Computed values

K2CoF6 [Fm-3m] / r2SCAN+U / magnetization M 0.11 Bohr magnetons per atom
Cd4MgS5 [I-4] / r2SCAN+rVV10 / conduction-band density-of-states effective mass 0.19 m_e / Nc at 300 K 2.1e+18 cm⁻³ / energy of the next conduction band above the lowest one 3.23 eV / mh* 1.0 m_e / hole density-of-states effective mass 2.6 m_e / valence band effective density of states Nv at 300 K 1e+20 cm⁻³
ScCaB4 [P6/mmm] / DFT-r2SCAN / DOS at EF 0.18 per eV per atom
GaLaC [C2/m] / DFT-r2SCAN / compression modulus 76 GPa
Fe5Si3 [I4/mcm] / DFT-r2SCAN / number of electrons in occupied 3d states per Fe atom 6.9 / normalized first moment of the occupied Fe 3d projected density of states about EF -2.65 eV / number of electrons in occupied 3p states per Si atom 3.1 / normalized first moment of the occupied Si 3p projected density of states about EF -4.80 eV
Sc4SiC2Bi [P-6m2] / DFT-r2SCAN / real part of the dielectric function at 633 nm 0.21 / absorptive part ε2 of the complex permittivity for 633 nm light 15
RuNiLaBaO6 [I-4] / r2SCAN+U / valence-band separation Ev1 − Ev2 within the VBM spin channel 0.01 eV
La2O2(O2) [C2/m] / DFT-r2SCAN / number of electrons in occupied 5d states per La atom 1.1 / mean energy of the filled lanthanum 5d states measured from the valence band edge -2.27 eV / number of electrons in occupied 4f states per La atom 0.2 / mean energy of the filled lanthanum 4f states measured from the valence band edge -1.33 eV / number of electrons in occupied 2p states per O atom 4.5 / mean energy of the filled oxygen 2p states measured from the valence band edge -2.16 eV
Al3NiLa3Si2 [P-62m] / DFT-r2SCAN / d ln μ/d ln V of the magnetic moment μ 9.61 / bulk modulus under hydrostatic loading 74.3 GPa
VYNaO4F [C2/m] / r2SCAN shifted to the HSE06 gap / refractive index along the b axis at 589 nm 1.89 / refractive index for 589 nm light polarised at an angle of 40° to the a-axis 1.91 / n at 589 nm along the indicatrix axis 23° from the crystallographic c axis 1.94
SnCuIrZr [F-43m] / DFT-r2SCAN / conduction-band effective mass 1.20 m_e
SrAu6Al [R-3m] / DFT-r2SCAN / formation energy from the elements -0.41 eV/atom